Simulation summary

## diamond (C), Liᵢ, net charge -1 e
PBEsol results
remark: from a small supercell, whose images affect the defect strongly
6th to 7th shortest Li–C interatomic distance: 1.82 Å
bond-stretching force constant k between Li and its 6th through 7th closest C atoms: 7.3 eV/Å²
8th to 9th shortest Li–C interatomic distance: 1.88 Å
bond-stretching force constant k between Li and its 8th through 9th closest C atoms: 4.9 eV/Å²
10th shortest Li–C interatomic distance: 2.04 Å
bond-stretching force constant k between Li and its 10th closest C atom: 2.0 eV/Å²

## 4H-SiC, Li_C, 4H polytype, Li displaced from the quasi-cubic C site into a vacancy-interstitial-like configuration, q = +3
HSE06 results
remark: from a small supercell, whose images affect the defect strongly
d(Li–C) for the nearest C atom among the neighbours of Li and of its original site: 1.92 Å
stretching constant k(Li–C) for the nearest C among atoms neighboring Li or its starting site: 5.1 eV/Å²
d(Li–C) for the 2nd–3rd closest C neighboring Li or its starting site: 1.95 Å
Li–C bond-stretching force constant k (2nd–3rd closest C among the neighbours of Li and of its original site): 4.4 eV/Å²
d(Li–Si) for the 2 closest Si neighboring Li or its starting site: 2.29 Å
Li–Si stretching force constant for the 2 nearest Si atoms among the neighbors of Li and of its initial site: 4.9 eV/Å²